Computed values

At the RPBE//rev-vdW-DF2 level, the reaction CCHCH(O)CHCHC* + O* → CCHCHC(O)CHC* + OH* on Ru(10-15) (remark: not checked against measurements) shows a ΔEr (each adsorbed species calculated separately) of -0.35 eV.

At the RPBE//rev-vdW-DF2 level, SiHF3(a) → SiF3(a) + H(a) on the Mo(110) facet (remark: not checked against measurements) shows a ΔEr (each adsorbed species calculated separately) of -1.31 eV.

According to optB88-vdW//r²SCAN+rVV10, the reaction Ru(PhEt)(Et-chd) → Ru(PhEt)* + Et-chd (Ru(PhEt)(Et-chd) = (1-ethyl-1,4-cyclohexadiene)(ethylbenzene)ruthenium) on a-Si3N4 with 4.3 NH2/nm² and 4.3 NH/nm² (cell footprint 1.16 nm²) (remark: not checked against measurements; its edge-sharing tetrahedra may be unusually reactive; one patch of a glass that a learned potential made; the slab has a lower form) has a reaction energy from the separated reactants to the adsorbed products of 0.89 eV, an overall energy change of reaction from isolated reactants to isolated products of 1.62 eV and a by-product desorption energy of 0.73 eV.

According to rev-vdW-DF2//r²SCAN+rVV10, the reaction [C2H3O2]* + MoO2Cl2 → Cl* + [C2H3O2]MoO2Cl* at a full inhibitor layer of acetic acid (bound by AcOH → C2H3O2* + ½ H2; 6.7 per nm²) on bare Cu(111) surface (cell footprint 1.48 nm²) (remark: not checked against measurements) has a reaction energy from the separated reactants to the adsorbed products of -0.37 eV.

At the PBE0-D3(BJ) on r²SCAN+rVV10 geometries level, the reaction Si-H + HCl → Si-Cl + H2 of one molecule with one Si-H bond in amorphous hydrogenated silicon carbide (a-SiC:H) containing 42 at.% hydrogen (Si40C44H60 model) (cleavage of one 1.49 Å bond chosen for a low-lying transition state, between an attacked Si bonded to 1 H and 3 C and a leaving H bonded to 1 Si) (remark: the same calculation in r2SCAN+rVV10 missed its lab check on reaction energies; the glass is a bond-switching model) shows a reaction energy ΔE (from the isolated molecule and bare glass, byproduct released as gas, negative if favorable) of -0.84 eV.

At the HSE06-D3(BJ)//r²SCAN+rVV10 level, the reaction FC6H4NH2 → C6H5FN* + H* (by N-H scission, opening one of the surface's Si-O bonds) on amorphous SiO2 with 4.1 OH per nm² (1.45 nm² cell) (remark: not checked against measurements; one patch of a glass that a learned potential made; the slab has a lower form) shows a ΔE_rxn (separated reactants → adsorbed products, surface annealed) of -0.47 eV.

According to HSE06-D3(BJ)//r²SCAN+rVV10, the reaction Hf(MeCp)2Me2 → Hf(MeCp)2Me* + Me* (Hf(MeCp)2Me2 = dimethylbis(methylcyclopentadienyl)hafnium) on amorphous TiO2 with 4.1 OH/nm² (cell footprint 1.46 nm²) (remark: not checked against measurements; one patch of a glass that a learned potential made; the path runs on past a lower product) has a reaction energy from the separated reactants to the adsorbed products of -1.38 eV.

At the rev-vdW-DF2//r²SCAN+rVV10 level, the reaction H2(g) + Br* → H* + HBr(g) (exchange with a surface group; the two bonds swap partners) at a surface Si atom on Br-terminated Si(111) (cell cross-section 1.15 nm² parallel to the surface) (remark: not checked against measurements) shows a reaction energy after desorption of the gaseous product, relative to the separated reactants of 0.70 eV, a reaction energy from separated reactants to adsorbed products, before desorption of 0.48 eV and a product desorption energy of 0.22 eV.

At the optB88-vdW//rev-vdW-DF2 level, the reaction TiCpCl* → Ti(Cp)* + Cl* on Si-terminated C49-TiSi2(021) (axes a < c < b) (remark: this method puts whole depositions too far uphill; the surface itself rearranges) shows a ΔEr (each adsorbed species calculated separately) of -0.16 eV.

At the optB88-vdW//rev-vdW-DF2 level, the elementary step Al(CH3)Cl* → Al(CH3)* + Cl* on the Al-terminated (110) surface of γ-TiAl (remark: this method puts whole depositions too far uphill) shows a ΔEr (each adsorbed species calculated separately) of 0.14 eV.

At the RPBE//rev-vdW-DF2 level, the reaction SiCl4* → SiCl3* + Cl* on Rh(111) (remark: not checked against measurements) shows a ΔEr (each adsorbed species calculated separately) of -1.32 eV.

At the r²SCAN+rVV10//rev-vdW-DF2 level, the reaction (MeCp)* → cyclo[C(CH2)CHCHCHCH]* + H* on Al/Sc-terminated Al3Sc(111) (remark: not checked against measurements) shows a ΔEr (each adsorbed species calculated separately) of 0.02 eV.

At the rev-vdW-DF2 level, the reaction Ir(MeCp)(chd)* + H* → Ir(chd)* + MeCpH* on Ir(211) (MeCpH: 1-methylcyclopentadiene, chd: 1,3-cyclohexadiene) (remark: this method puts whole depositions too far uphill) shows a ΔEr (each adsorbed species calculated separately) of -1.07 eV.

At the optB88-vdW//rev-vdW-DF2 level, the reaction of surface-bound Mo(NH)(OH) with one hydrogen adatom that leaves Mo(NH) and H2O adsorbed on the Mo/N-terminated (001) face of beta-phase Mo2N (remark: this method puts whole depositions too far uphill; the program warned about an electronic state) shows a ΔEr (each adsorbed species calculated separately) of 1.98 eV.

At the optB88-vdW//r²SCAN+rVV10 level, the reaction HfCl4 → HfCl3* + Cl* at a full inhibitor layer of butanethiol (bound by BuSH + OH* → C4H9S* + H2O; 5.2 per nm²), less one molecule per cell, on amorphous InGaZnO4 with 6.9 OH per nm² (1.16 nm² cell) (remark: not checked against measurements; one patch of a glass that a learned potential made; the slab has a lower form) shows a reaction energy from the separated reactants to the adsorbed products of -1.96 eV.

At the r²SCAN+rVV10//rev-vdW-DF2 level, the reaction Ni(iPr-dad)2* → Ni(CH3CH(CH3)NCHCHNC(CH3)CH3)(iPr-dad)* + H* on Ni/Si-terminated NiSi(111) (iPr-dad: 1,4-diisopropyl-1,4-diazabutadiene) (remark: this method puts whole depositions too far uphill) shows a ΔEr (each adsorbed species calculated separately) of -2.82 eV.

At the r²SCAN+rVV10//rev-vdW-DF2 level, the reaction Co(tmeda)* → Co* + tmeda* on Si-terminated CoSi2(111) (tmeda: tetramethylethylenediamine) (remark: this method puts whole depositions too far uphill) shows a ΔEr (each adsorbed species calculated separately) of -0.07 eV.

At the r²SCAN+rVV10 level, the etch step *AlH + *H → AlH2(g) (the Al is an adatom, and takes H from the terrace) on (111) surface of aluminum carrying 3.6 H per nm² on the terrace (simulation cell with a 1.10 nm² cross-section parallel to the surface) (remark: not checked against measurements) shows a reaction energy to the adsorbed products, before desorption of -0.72 eV.

According to r²SCAN+rVV10, the reaction hexyne → C6H10* (in which its C bonds to the surface's N; hexyne = 3-hexyne) on clean TiN(100) surface (cell footprint 1.16 nm²) (remark: not checked against measurements) has a reaction energy from the separated reactants to the adsorbed products of -0.85 eV.

According to r²SCAN+rVV10//rev-vdW-DF2, the splitting of surface-bound MoOCl4 into surface-bound MoOCl3 and one chlorine adatom on the molybdenum/silicon-terminated (110) face of tetragonal MoSi2 (remark: this method puts whole depositions too far uphill) has a ΔEr (each adsorbed species calculated separately) of -0.78 eV.

According to ωB97M-V//r²SCAN+rVV10, the reaction 2 P (top layer) → P2(g) + a dimer vacancy (desorption of a group V dimer) at the two atoms of one dimer (bare P and bare P) on clean GaAs(001)-β2(2×4) (the dimer is a top one, 2.55 nm² cell) (remark: not checked against measurements) has an E_rxn to fully separated products of 3.00 eV.

According to rev-vdW-DF2//r²SCAN+rVV10, the reaction Mo(CO)6 → Mo(CO)6* (between the inhibitors) at a full inhibitor layer of (dimethylamino)trimethylsilane (bound by SiMe3(NMe2) → SiC5H14N* + ½ H2; 2.0 per nm²) on bare W(110) surface (cell footprint 1.48 nm²) (remark: not checked against measurements; the inhibitors move aside, over an unknown barrier) has a reaction energy from the separated reactants to the adsorbed products of -3.18 eV.